CaI2 in R-3m, neutral Ca vacancy, 36-atom cell, I-rich by r²SCAN+D3(BJ) -> ΔEf 1.32 eV
Zn₂SiO₄ (zinc orthosilicate) in I4̄2d, No. 122 by GGA-PBEsol -> calculated maximum bandgap in the neighbourhood of the Fermi energy 2.719 eV, calculated energy separation between the highest filled and lowest empty states 2.719 eV; vs experimental value: Zn2SiO4 (willemite, R-3): band gap 5.4 eV
rock-salt CdS in Fm-3m, Pd substituting for Cd, 1 in 27 by r²SCAN+D3(BJ) -> energy of substitution 1.41 eV
LaY₂In₆ in P6/mmm, No. 191, (101̄0)-oriented surface, 14.7-Å-thick slab by LDA (remark: doubtful: it includes the strain energy of another functional's geometry) -> surface energy per unit area 0.91 J/m²
Cr₃C₂ (trichromium dicarbide) in Cmcm, No. 63, substitutional antimony on the chromium site (Sb_Cr) (site 1 of 2), 1 out of 18 by PET-OMat-S (machine-learned potential) -> energy of substitution 6.09 eV
layered perovskite strontium pyroniobate in Cmc2₁, No. 36 by LDA (remark: doubtful: it includes the strain energy of another functional's geometry) -> formation energy per atom -3.41 eV/atom
Zr₂Ni₄InGa in P3̄m1, No. 164, (101̄0)-oriented surface, 3.6-Å-thick slab by vdW-DF2 -> density of states N(E) averaged over approximately EF ± 0.2 eV 1.149 states/eV per atom
SiS2 in P21/c by PBEsol+D3(BJ) -> conduction-band effective mass 0.58 m_e
AlSeO4F in P-1 by DD-r²SCANH -> calculated maximum bandgap in the neighbourhood of the Fermi energy 8.511 eV, calculated energy separation between the highest filled and lowest empty states 8.511 eV
CoPtNi₂ in I4̄m2, No. 119 by PBEsol+SOC -> net spin moment 0.83 Bohr magnetons per atom
Sc₃NiZn₂ in Cmmm, No. 65 by HSE (remark: doubtful: it includes the strain energy of another functional's geometry) -> formation energy per atom -0.42 eV/atom
Y2Ir3GaSi4 in P-4m2, neutral Si vacancy (site 3 of 3), 30-atom cell by r²SCAN -> maximum host-atom displacement Δr_max 2.156 angstrom
Ba₃Ge₄ in Immm, No. 71, (010)-oriented surface, 10.0-Å-thick slab by HISS -> calculated electronic band gap 0.00 eV
HgGa₂S₂Se₂ in P1, No. 1, neutral vacant mercury site (Va_Hg), 35-atom supercell, referenced to the pure elements by GGA-PBEsol -> ΔEf 2.22 eV
Sc₈CS₄ in R3̄m, No. 166, neutral interstitial argon (Arᵢ), 26-atom supercell, referenced to the pure elements by GGA-PBEsol -> ΔEf 3.73 eV
LiSrP in P6₃/mmc, No. 194, (112̄0)-oriented surface, 4.3-Å-thick slab by r²SCAN -> conduction band minimum below the vacuum level 1.86 eV